DFT results

We ran LDA on sudovikovite (PtSe$_2$) (at a (0001) biaxial strain of +1.6%) and found that its DOS near E$_F$ (about ±0.4 eV) is 0.272 states/eV per atom.
When a neutral hafnium self-interstitial in Hf$_4$C$_3$N (Pm$\bar{3}$m) (32-atom cell, chemical potentials of the pure elements) is calculated with MACE-MPA-0 (machine-learned potential), the energy of formation is 10.9 eV.
We ran PBEsol on TiVO$_4$ (Cmmm) and found that its DOS near E$_F$ (about ±0.2 eV) is 0.464 states/eV per atom, its spin polarization P close to the Fermi level is 97.30 % and its highest spin magnetic moment among all atomic sites is 0.916 μ_B.
We ran PBE on a (110)-oriented surface of Ti$_2$MoAl (Fm$\bar{3}$m) (4.4 Å thick layer) and found that its DOS near E$_F$ (about ±0.2 eV) is 1.581 states/eV per atom.
When a (001)-oriented surface of rutile GeO$_2$ (P4$_2$/mnm) (7.3 Å thick layer) is calculated with rigid-ion Morse (force field), the surface energy is 2.7 J/m2.
When CuAl$_4$ (I4/m) is calculated with PBEsol, the cell parameter a is 6.194 Å, the c-axis length is 3.943 Å, the D$_{calc}$ is 3.765 g/cc, the mean nearest-neighbour distance is 2.732 Å and the shortest interatomic distance is 2.728 Å.
We ran LDA on a nitrogen atom occupying an oxygen lattice site (site 2 of 3) in ε-MoO$_3$ (1 of 24 replaced) and found that its total spin magnetic moment of the cell is 1 μ_B and its highest spin magnetic moment among all atomic sites is 0.764 μ_B.
We ran PBE on a hydrogen atom occupying an oxygen lattice site (next to 1 Mo) in ordered W$_{0.5}$Mo$_{0.5}$O$_3$ (P4mm) (1 of 24 replaced) (remark: doubtful: it includes the strain energy of another functional's geometry) and found that its substitutional energy is 2.6 eV.